{"formula": "BaGa2Mg3", "sg": "C2/m", "case": "O interstitial", "xc": "r2SCAN meta-GGA", "binding energy (BE) of one additional O atom [eV]": 3.95, "V(host + one O atom) − V(host) [Å^3]": 12.1, "change in the cell's net magnetic moment due to a single oxygen interstitial [Bohr magnetons]": 0.00}
{"formula": "scheelite-type zirconium orthogermanate", "xc": "r²SCAN+rVV10", "ρ [g/cm3]": 6.06, "energy above the convex hull of competing phases [meV/atom]": -15, "cohesion energy [eV/atom]": 6.45}
{"formula": "AgErO8W2", "sg": "C2/m", "xc": "HSE06 hybrid DFT", "remark": "4f levels left out", "calculated direct band gap [eV]": 4.51}
{"formula": "Ga8RuSc2", "sg": "P4/mmm", "case": "(112) face", "xc": "r2SCAN meta-GGA", "γ_surf [J/m^2]": 1.21}